We ran r²SCAN on r²SCAN+rVV10 geometries on 2H-WS2:As (P63/mmc, [As] = 3.7×10²⁰ cm⁻³, 1% of S sites) (ordered uncharged dopants in a bulk layered crystal, r2SCAN+rVV10-optimized lattice of the undoped material, spin-orbit effects ignored) (remark: the same calculation in HSE06 missed its lab check) and found that its c-axis optical mass m*_opt (undoped host, rigid bands, same hole concentration) is 0.788 m_0 and its rigid-band basal-plane (⊥ c) hole optical mass of the dopant-free host at the same carrier concentration is 0.679 m_0. We ran DFT (r2SCAN) on Si3Ge (P-4m2) doped with aluminum to 3.8×10²⁰ cm⁻³ (3.12% of the germanium sites) (ordered alloy, periodically repeated neutral dopants, lattice constants fixed at the undoped r2SCAN values, no SOC) (remark: the same calculation in HSE06 missed its lab check) and found that its c-axis optical mass m*_opt (undoped host, rigid bands, same hole concentration) is 0.322 m_0 and its rigid-band basal-plane (⊥ c) hole optical mass of the dopant-free host at the same carrier concentration is 0.325 m_0. When germanium-doped P6₃mc ZnO with 1.39% substitution on the zinc sublattice (5.9×10²⁰ dopant atoms/cm³) (neutral dopants arranged periodically, fixed undoped r2SCAN cell, without spin-orbit interaction) is calculated with LAK on r²SCAN geometries (remark: the same calculation in HSE06 missed its lab check), the m*_opt ∥ c (undoped host, rigid bands, same n) is 0.458 m_0 and the optical effective mass perpendicular to the c axis (undoped host, rigid bands, same electron concentration) is 0.475 m_0. When hexagonal WSe2 (2H, P63/mmc) with 12.5% Nb occupancy of the W site (2.0×10²¹ Nb atoms/cm³) (ordered uncharged dopants in a bulk layered crystal, r2SCAN+rVV10-optimized lattice of the undoped material, spin-orbit effects ignored) is calculated with TASK on r²SCAN+rVV10 geometries (remark: the same calculation in HSE06 missed its lab check), the c-axis optical mass m*_opt (undoped host, rigid bands, same hole concentration) is 1.58 m_0 and the rigid-band basal-plane (⊥ c) hole optical mass of the dopant-free host at the same carrier concentration is 0.708 m_0. When heavily chlorine-doped SnO2 (P42/mnm) with 1.56% oxygen-site substitution (8.6×10²⁰ cm⁻³) (non-SOC calculation, ordered array of charge-neutral dopants, local symmetry C2v, undoped lattice constants from r2SCAN) is calculated with DFT (r2SCAN) (remark: the same calculation in HSE06 missed its lab check; another form is close in energy, and other methods may prefer it), the m*_opt ∥ c (undoped host, rigid bands, same n) is 0.332 m_0 and the optical effective mass perpendicular to the c axis (undoped host, rigid bands, same electron concentration) is 0.405 m_0. We ran LAK on r²SCAN geometries on gallium-doped 4H-SiC (P6_3mc) containing 1.3×10²¹ cm⁻³ of substitutional Ga_Si (2.78% of that sublattice) (charge-neutral periodic doping, hexagonal site bonded to 4 carbon atoms, cell fixed to the undoped r2SCAN lattice, dopant site symmetry 3m, no spin-orbit interaction) (remark: the same calculation in HSE06 missed its lab check; another form is close in energy, and other methods may prefer it) and found that its c-axis optical mass m*_opt (undoped host, rigid bands, same hole concentration) is 0.969 m_0 and its rigid-band basal-plane (⊥ c) hole optical mass of the dopant-free host at the same carrier concentration is 1.11 m_0. We ran TASK on r²SCAN geometries on gallium-doped P6₃mc ZnO with 1.39% substitution on the zinc sublattice (5.9×10²⁰ dopant atoms/cm³) (neutral dopants arranged periodically, fixed undoped r2SCAN cell, without spin-orbit interaction) (remark: the same calculation in HSE06 missed its lab check) and found that its m*_opt ∥ c (undoped host, rigid bands, same n) is 0.386 m_0 and its optical effective mass perpendicular to the c axis (undoped host, rigid bands, same electron concentration) is 0.404 m_0. We ran HSE06 on r²SCAN geometries on indium-doped Si3Ge (P-4m2) with [In_Ge] = 1.5×10²¹ cm⁻³ (12.5% of that sublattice) (ordered alloy, periodically repeated neutral dopants, lattice constants fixed at the undoped r2SCAN values, no SOC) (remark: this method missed its lab check) and found that its c-axis optical mass m*_opt (undoped host, rigid bands, same hole concentration) is 0.374 m_0 and its rigid-band basal-plane (⊥ c) hole optical mass of the dopant-free host at the same carrier concentration is 0.375 m_0. We ran LAK on r²SCAN geometries on R3m InGaZnO4 with Al substituted for 6.25% of the Zn atoms (7.7×10²⁰ cm⁻³) (crystalline, Ga and Zn in distinct layers, ordered neutral dopants, lattice constants fixed at pristine r2SCAN values, SOC neglected) (remark: the same calculation in HSE06 missed its lab check) and found that its m*_opt ∥ c (undoped host, rigid bands, same n) is 0.400 m_0 and its optical effective mass perpendicular to the c axis (undoped host, rigid bands, same electron concentration) is 0.391 m_0. When heavily boron-doped 4H-SiC (P6_3mc) with 1.56% silicon-site substitution (7.6×10²⁰ cm⁻³) (charge-neutral periodic doping, hexagonal site bonded to 4 carbon atoms, cell fixed to the undoped r2SCAN lattice, dopant site symmetry 3m, no spin-orbit interaction) is calculated with HSE06 on r²SCAN geometries (remark: this method missed its lab check; another form is close in energy, and other methods may prefer it), the c-axis optical mass m*_opt (undoped host, rigid bands, same hole concentration) is 1.01 m_0 and the rigid-band basal-plane (⊥ c) hole optical mass of the dopant-free host at the same carrier concentration is 1.08 m_0. We ran DFT (r2SCAN) on SnO2 (tetragonal, P42/mnm) with 3.12% F occupancy of the O site (1.7×10²¹ cm⁻³) (neutral dopants arranged periodically, fixed undoped r2SCAN cell, without spin-orbit interaction) (remark: the same calculation in HSE06 missed its lab check) and found that its m*_opt ∥ c (undoped host, rigid bands, same n) is 0.399 m_0 and its optical effective mass perpendicular to the c axis (undoped host, rigid bands, same electron concentration) is 0.489 m_0. When Ti-doped ZnO (P63mc, 6.25% of Zn sites substituted, 2.6×10²¹ cm⁻³) (neutral dopants arranged periodically, fixed undoped r2SCAN cell, without spin-orbit interaction) is calculated with DFT (r2SCAN) (remark: the same calculation in HSE06 missed its lab check), the m*_opt ∥ c (undoped host, rigid bands, same n) is 0.570 m_0 and the optical effective mass perpendicular to the c axis (undoped host, rigid bands, same electron concentration) is 0.592 m_0. We ran TASK on r²SCAN geometries on Br-doped ZnO (P63mc, 2.78% of O sites substituted, 1.2×10²¹ cm⁻³) (neutral dopants arranged periodically, fixed undoped r2SCAN cell, without spin-orbit interaction) (remark: the same calculation in HSE06 missed its lab check) and found that its m*_opt ∥ c (undoped host, rigid bands, same n) is 0.447 m_0 and its optical effective mass perpendicular to the c axis (undoped host, rigid bands, same electron concentration) is 0.467 m_0. When 2H-MoSe2 (P63/mmc) with Ta on 4.17% of the Mo sites (6.7×10²⁰ cm⁻³) (bulk layered crystal, periodic array of neutral dopants, at the undoped r2SCAN+rVV10 lattice, no spin-orbit coupling) is calculated with TASK on r²SCAN+rVV10 geometries (remark: the same calculation in HSE06 missed its lab check), the c-axis optical mass m*_opt (undoped host, rigid bands, same hole concentration) is 1.22 m_0 and the rigid-band basal-plane (⊥ c) hole optical mass of the dopant-free host at the same carrier concentration is 0.854 m_0. When 2H-WS2 (P63/mmc) with V on 12.5% of the W sites (2.3×10²¹ cm⁻³) (bulk layered crystal, periodic array of neutral dopants, at the undoped r2SCAN+rVV10 lattice, no spin-orbit coupling) is calculated with LAK on r²SCAN+rVV10 geometries (remark: the same calculation in HSE06 missed its lab check), the c-axis optical mass m*_opt (undoped host, rigid bands, same hole concentration) is 1.09 m_0 and the rigid-band basal-plane (⊥ c) hole optical mass of the dopant-free host at the same carrier concentration is 0.764 m_0. When R3m InGaZnO4 with Sn substituted for 4% of the Ga atoms (4.9×10²⁰ cm⁻³) (crystalline, Ga and Zn in distinct layers, ordered neutral dopants, lattice constants fixed at pristine r2SCAN values, SOC neglected) is calculated with DFT (r2SCAN) (remark: the same calculation in HSE06 missed its lab check), the m*_opt ∥ c (undoped host, rigid bands, same n) is 0.355 m_0 and the optical effective mass perpendicular to the c axis (undoped host, rigid bands, same electron concentration) is 0.354 m_0. We ran TASK on r²SCAN geometries on GaN (P63mc) with S on 1.39% of the N sites (6.1×10²⁰ cm⁻³) (periodic array of neutral dopants, at the undoped r2SCAN lattice, no spin-orbit coupling) (remark: the same calculation in HSE06 missed its lab check) and found that its m*_opt ∥ c (undoped host, rigid bands, same n) is 0.333 m_0 and its optical effective mass perpendicular to the c axis (undoped host, rigid bands, same electron concentration) is 0.379 m_0. We ran TASK on r²SCAN geometries on ZnO (P63mc) with Mo on 2.78% of the Zn sites (1.2×10²¹ cm⁻³) (periodic array of neutral dopants, at the undoped r2SCAN lattice, site symmetry 3m, no spin-orbit coupling) (remark: the same calculation in HSE06 missed its lab check; dopant states pin the Fermi level, so the carrier count is an estimate) and found that its m*_opt ∥ c (undoped host, rigid bands, same n) is 0.508 m_0 and its optical effective mass perpendicular to the c axis (undoped host, rigid bands, same electron concentration) is 0.530 m_0. We ran LAK on r²SCAN geometries on InGaZnO4:Ta (R3m, 25% substitution on the Ga site, [Ta] = 3.1×10²¹ cm⁻³) (crystalline, Ga and Zn in distinct layers, ordered neutral dopants, lattice constants fixed at pristine r2SCAN values, SOC neglected) (remark: the same calculation in HSE06 missed its lab check; dopant states pin the Fermi level, so the carrier count is an estimate) and found that its m*_opt ∥ c (undoped host, rigid bands, same n) is 0.939 m_0 and its optical effective mass perpendicular to the c axis (undoped host, rigid bands, same electron concentration) is 0.590 m_0. We ran TASK on r²SCAN geometries on In-doped ZnO (P63mc, 6.25% of Zn sites substituted, 2.6×10²¹ cm⁻³) (neutral dopants arranged periodically, fixed undoped r2SCAN cell, without spin-orbit interaction) (remark: the same calculation in HSE06 missed its lab check) and found that its m*_opt ∥ c (undoped host, rigid bands, same n) is 0.545 m_0 and its optical effective mass perpendicular to the c axis (undoped host, rigid bands, same electron concentration) is 0.567 m_0. When Si3Ge (P-4m2) doped with arsenic to 7.5×10²⁰ cm⁻³ (6.25% of the germanium sites) (ordered alloy, periodically repeated neutral dopants, lattice constants fixed at the undoped r2SCAN values, no SOC) is calculated with HSE06 on r²SCAN geometries (remark: this method missed its lab check), the m*_opt ∥ c (undoped host, rigid bands, same n) is 0.414 m_0 and the optical effective mass perpendicular to the c axis (undoped host, rigid bands, same electron concentration) is 0.443 m_0. When Mg-doped GaN (P63mc, 2.78% of Ga sites substituted, 1.2×10²¹ cm⁻³) (neutral dopants arranged periodically, fixed undoped r2SCAN cell, without spin-orbit interaction) is calculated with HSE06 on r²SCAN geometries (remark: this method missed its lab check), the c-axis optical mass m*_opt (undoped host, rigid bands, same hole concentration) is 1.34 m_0 and the rigid-band basal-plane (⊥ c) hole optical mass of the dopant-free host at the same carrier concentration is 1.37 m_0. When bismuth-doped 4H-SiC (P6_3mc) containing 1.3×10²¹ cm⁻³ of substitutional Bi_C (2.78% of that sublattice) (charge-neutral periodic doping, hexagonal site bonded to 4 silicon atoms, cell fixed to the undoped r2SCAN lattice, dopant site symmetry 3m, no spin-orbit interaction) is calculated with TASK on r²SCAN geometries (remark: the same calculation in HSE06 missed its lab check; another form is close in energy, and other methods may prefer it), the m*_opt ∥ c (undoped host, rigid bands, same n) is 0.631 m_0 and the optical effective mass perpendicular to the c axis (undoped host, rigid bands, same electron concentration) is 0.369 m_0. When GaN (P63mc) with O on 6.25% of the N sites (2.7×10²¹ cm⁻³) (periodic array of neutral dopants, at the undoped r2SCAN lattice, no spin-orbit coupling) is calculated with LAK on r²SCAN geometries (remark: the same calculation in HSE06 missed its lab check), the m*_opt ∥ c (undoped host, rigid bands, same n) is 0.583 m_0 and the optical effective mass perpendicular to the c axis (undoped host, rigid bands, same electron concentration) is 0.649 m_0. When InGaZnO4:Nb (R3m, 25% substitution on the Zn site, [Nb] = 3.1×10²¹ cm⁻³) (crystalline, Ga and Zn in distinct layers, ordered neutral dopants, lattice constants fixed at pristine r2SCAN values, SOC neglected) is calculated with LAK on r²SCAN geometries (remark: the same calculation in HSE06 missed its lab check), the m*_opt ∥ c (undoped host, rigid bands, same n) is 0.960 m_0 and the optical effective mass perpendicular to the c axis (undoped host, rigid bands, same electron concentration) is 0.555 m_0. When InGaZnO4:Nb (R3m, 25% substitution on the In site, [Nb] = 3.1×10²¹ cm⁻³) (crystal with Ga and Zn in separate layers, periodic array of neutral dopants, at the undoped r2SCAN lattice, site symmetry 3m, no spin-orbit coupling) is calculated with DFT (r2SCAN) (remark: the same calculation in HSE06 missed its lab check; another form is close in energy, and other methods may prefer it; dopant states pin the Fermi level, so the carrier count is an estimate), the m*_opt ∥ c (undoped host, rigid bands, same n) is 0.485 m_0 and the optical effective mass perpendicular to the c axis (undoped host, rigid bands, same electron concentration) is 0.438 m_0. We ran LAK on r²SCAN+rVV10 geometries on 2H-MoSe2 (P63/mmc) with Re on 12.5% of the Mo sites (2.0×10²¹ cm⁻³) (bulk layered crystal, periodic array of neutral dopants, at the undoped r2SCAN+rVV10 lattice, no spin-orbit coupling) (remark: the same calculation in HSE06 missed its lab check) and found that its m*_opt ∥ c (undoped host, rigid bands, same n) is 0.782 m_0 and its optical effective mass perpendicular to the c axis (undoped host, rigid bands, same electron concentration) is 0.795 m_0. We ran TASK on r²SCAN+rVV10 geometries on 2H-WS2:V (P63/mmc, [V] = 3.7×10²⁰ cm⁻³, 2% of W sites) (ordered uncharged dopants in a bulk layered crystal, r2SCAN+rVV10-optimized lattice of the undoped material, spin-orbit effects ignored) (remark: the same calculation in HSE06 missed its lab check) and found that its c-axis optical mass m*_opt (undoped host, rigid bands, same hole concentration) is 0.768 m_0 and its rigid-band basal-plane (⊥ c) hole optical mass of the dopant-free host at the same carrier concentration is 0.651 m_0. When R3m InGaZnO4 with Ti substituted for 6.25% of the In atoms (7.7×10²⁰ cm⁻³) (crystalline, Ga and Zn in distinct layers, ordered neutral dopants, lattice constants fixed at pristine r2SCAN values, SOC neglected) is calculated with LAK on r²SCAN geometries (remark: the same calculation in HSE06 missed its lab check; dopant states pin the Fermi level, so the carrier count is an estimate), the m*_opt ∥ c (undoped host, rigid bands, same n) is 0.386 m_0 and the optical effective mass perpendicular to the c axis (undoped host, rigid bands, same electron concentration) is 0.379 m_0. We ran LAK on r²SCAN geometries on 4H-SiC (P63mc) with B on 2.08% of the C sites (1.0×10²¹ cm⁻³) (periodic array of neutral dopants, site beside 4 Si (quasi-cubic), at the undoped r2SCAN lattice, site symmetry 3m, no spin-orbit coupling) (remark: the same calculation in HSE06 missed its lab check; another form is close in energy, and other methods may prefer it) and found that its c-axis optical mass m*_opt (undoped host, rigid bands, same hole concentration) is 0.988 m_0 and its rigid-band basal-plane (⊥ c) hole optical mass of the dopant-free host at the same carrier concentration is 1.11 m_0. We ran r²SCAN on r²SCAN+rVV10 geometries on 2H-MoSe2:V (P63/mmc, [V] = 3.2×10²⁰ cm⁻³, 2% of Mo sites) (ordered uncharged dopants in a bulk layered crystal, r2SCAN+rVV10-optimized lattice of the undoped material, spin-orbit effects ignored) (remark: the same calculation in HSE06 missed its lab check) and found that its c-axis optical mass m*_opt (undoped host, rigid bands, same hole concentration) is 1.24 m_0 and its rigid-band basal-plane (⊥ c) hole optical mass of the dopant-free host at the same carrier concentration is 0.864 m_0. When InGaZnO4:Ce (R3m, 11.1% substitution on the Ga site, [Ce] = 1.4×10²¹ cm⁻³) (crystalline, Ga and Zn in distinct layers, ordered neutral dopants, lattice constants fixed at pristine r2SCAN values, SOC neglected) is calculated with DFT (r2SCAN) (remark: the same calculation in HSE06 missed its lab check; dopant states pin the Fermi level, so the carrier count is an estimate), the m*_opt ∥ c (undoped host, rigid bands, same n) is 0.330 m_0 and the optical effective mass perpendicular to the c axis (undoped host, rigid bands, same electron concentration) is 0.332 m_0.